Calculated properties

Task: estimate the DFT-r2SCAN result for CuIn2SeS3 in P1 (remark: without LO-TO splitting).
Answer: maximum zone-center phonon frequency (no LO-TO splitting) 313 cm⁻¹

Task: estimate the DFT-r2SCAN result for Cs8Ta6O19 in I4/m (remark: without LO-TO splitting).
Answer: maximum zone-center phonon frequency (no LO-TO splitting) 849 cm⁻¹

Q: What does r2SCAN+rVV10 give for TlV3O6(SeO3)2 in P63 (remark: without LO-TO splitting)?
A: The maximum zone-center phonon frequency (no LO-TO splitting) is 971 cm⁻¹.

Q: What does DFT-r2SCAN give for Ag5ScF8 in C2 (remark: without LO-TO splitting)?
A: The maximum zone-center phonon frequency (no LO-TO splitting) is 484 cm⁻¹.

Task: estimate the r2SCAN+rVV10 result for Se2O2F2 in C2 (remark: without LO-TO splitting).
Answer: maximum zone-center phonon frequency (no LO-TO splitting) 815 cm⁻¹

Q: What does r2SCAN+U give for BaNd2NiO5 in Immm (remark: without LO-TO splitting)?
A: The maximum zone-center phonon frequency (no LO-TO splitting) is 696 cm⁻¹.

Q: What does r2SCAN+U give for CaFe2(P2O7)2 in P-1 (remark: without LO-TO splitting)?
A: The maximum zone-center phonon frequency (no LO-TO splitting) is 1255 cm⁻¹.

Q: What does DFT-r2SCAN give for K2ZnGe2O6 in C2221 (remark: without LO-TO splitting)?
A: The maximum zone-center phonon frequency (no LO-TO splitting) is 860 cm⁻¹.

Task: estimate the DFT-r2SCAN result for InAl3(BO3)4 in R32 (remark: without LO-TO splitting).
Answer: maximum zone-center phonon frequency (no LO-TO splitting) 1354 cm⁻¹

Task: estimate the DFT-r2SCAN result for Na3TlO2 in Pnma (remark: without LO-TO splitting).
Answer: maximum zone-center phonon frequency (no LO-TO splitting) 451 cm⁻¹

Q: What does DFT-r2SCAN give for Zr2FePdSb2 in I-42d (remark: without LO-TO splitting)?
A: The maximum zone-center phonon frequency (no LO-TO splitting) is 247 cm⁻¹.

Q: What does r2SCAN+rVV10 give for Na4HgAs2 in R-3m (remark: without LO-TO splitting)?
A: The maximum zone-center phonon frequency (no LO-TO splitting) is 235 cm⁻¹.

Q: What does DFT-r2SCAN give for perovskite strontium cerate (remark: without LO-TO splitting)?
A: The maximum zone-center phonon frequency (no LO-TO splitting) is 657 cm⁻¹.

Q: What does r2SCAN+U give for BaNiIrO6 in P312 (remark: without LO-TO splitting)?
A: The maximum zone-center phonon frequency (no LO-TO splitting) is 717 cm⁻¹.

Task: estimate the r2SCAN+rVV10 result for CsDyZnSe3 in Cmcm (remark: without LO-TO splitting).
Answer: maximum zone-center phonon frequency (no LO-TO splitting) 235 cm⁻¹

Task: estimate the r2SCAN+rVV10 result for ordered InSe0.75S0.25 in Pmn21 (remark: has imaginary modes; without LO-TO splitting).
Answer: maximum zone-center phonon frequency (no LO-TO splitting) 313 cm⁻¹

Q: What does DFT-r2SCAN give for AgInP2O7 in P21/c (remark: without LO-TO splitting)?
A: The maximum zone-center phonon frequency (no LO-TO splitting) is 1239 cm⁻¹.

Q: What does r2SCAN+rVV10 give for Mg2HgZn2Se5 in I-4m2 (remark: without LO-TO splitting)?
A: The maximum zone-center phonon frequency (no LO-TO splitting) is 338 cm⁻¹.

Task: estimate the DFT-r2SCAN result for Zn2Si2SbAs3 in C2 (remark: without LO-TO splitting).
Answer: maximum zone-center phonon frequency (no LO-TO splitting) 383 cm⁻¹

Task: estimate the DFT-r2SCAN result for CoSn in P6/mmm (remark: without LO-TO splitting).
Answer: maximum zone-center phonon frequency (no LO-TO splitting) 266 cm⁻¹

Q: What does r2SCAN+U give for V5O12 in C2 (remark: without LO-TO splitting)?
A: The maximum zone-center phonon frequency (no LO-TO splitting) is 1063 cm⁻¹.

Task: estimate the r2SCAN+rVV10 result for SiP2S6 in R3 (remark: without LO-TO splitting).
Answer: maximum zone-center phonon frequency (no LO-TO splitting) 573 cm⁻¹

Task: estimate the r2SCAN+rVV10 result for BaYAuTe2Se in Cmcm (remark: has imaginary modes; without LO-TO splitting).
Answer: maximum zone-center phonon frequency (no LO-TO splitting) 171 cm⁻¹

Task: estimate the DFT-r2SCAN result for SrAgScSe2S in Cmcm (remark: without LO-TO splitting).
Answer: maximum zone-center phonon frequency (no LO-TO splitting) 283 cm⁻¹

Task: estimate the DFT-r2SCAN result for CuCd(AsO4)(OH) in Pnma (remark: without LO-TO splitting).
Answer: maximum zone-center phonon frequency (no LO-TO splitting) 3198 cm⁻¹

Task: estimate the r2SCAN+U result for Gd3FeO6 in Cmc21 (remark: without LO-TO splitting).
Answer: maximum zone-center phonon frequency (no LO-TO splitting) 656 cm⁻¹

Task: estimate the DFT-r2SCAN result for Sr2GaTaO6 (strontium gallium tantalate) in C2/m (remark: without LO-TO splitting).
Answer: maximum zone-center phonon frequency (no LO-TO splitting) 854 cm⁻¹

Q: What does r2SCAN+U give for K2MnF4 in I4/mmm (remark: without LO-TO splitting)?
A: The maximum zone-center phonon frequency (no LO-TO splitting) is 436 cm⁻¹.

Q: What does r2SCAN+rVV10 give for C7H7CaNO6 in C2/c (remark: without LO-TO splitting)?
A: The maximum zone-center phonon frequency (no LO-TO splitting) is 3473 cm⁻¹.

Q: What does r2SCAN+U give for BaAg2MnV2O8 in P-3 (remark: without LO-TO splitting)?
A: The maximum zone-center phonon frequency (no LO-TO splitting) is 879 cm⁻¹.

Task: estimate the DFT-r2SCAN result for LaPd2Si2 in I4/mmm (remark: without LO-TO splitting).
Answer: maximum zone-center phonon frequency (no LO-TO splitting) 357 cm⁻¹

Task: estimate the r2SCAN+rVV10 result for Ruddlesden–Popper Cs2SnI2Cl2 in I4/mmm (remark: has imaginary modes; without LO-TO splitting).
Answer: maximum zone-center phonon frequency (no LO-TO splitting) 114 cm⁻¹